Q: What does one-shot HSE06 on r²SCAN+rVV10 orbitals and geometries give for a free-standing (010) slab of polar orthorhombic (Pca21) ZrO₂ with 6 cation layers (polar axis: c, adsorbed H₂O: 3 per face, cell area: 27 Å²) (remark: not checked against measurements)?
A: The relative energy (references: bulk monoclinic P21/c and free H₂O, 0 K) is -27.6 meV per cation and the total energy of the corresponding bulk phase relative to the bulk m-phase (P21/c) is 62.4 meV per cation.

Task: estimate the r²SCAN on r²SCAN+rVV10 geometries result for a free-standing (100) slab of polar orthorhombic (Pca21) HfO₂ with 6 cation layers (polar axis: c, adsorbed H₂O: 1 per face, cell area: 25 Å²) (remark: not checked against measurements).
Answer: relative energy (references: bulk monoclinic P21/c and free H₂O, 0 K) 177.3 meV per cation and total energy of the corresponding bulk phase relative to the bulk m-phase (P21/c) 61.7 meV per cation

Task: estimate the PBEsol on r²SCAN+rVV10 geometries result for a substrate-free Hf₀.₅Zr₀.₅O₂ film 5 cation layers thick, cut parallel to the (101) plane of the tetragonal P42/nmc crystal (1 H₂O adsorbed on each side of the slab per 45 Å² cell, Hf and Zr on alternating planes, indexed to a 3.6 × 3.6 × 5.2 Å bulk cell) (remark: not checked against measurements).
Answer: relative energy (references: bulk monoclinic P21/c and free H₂O, 0 K) 282.1 meV per cation and total energy of the corresponding bulk phase relative to the bulk m-phase (P21/c) 106.6 meV per cation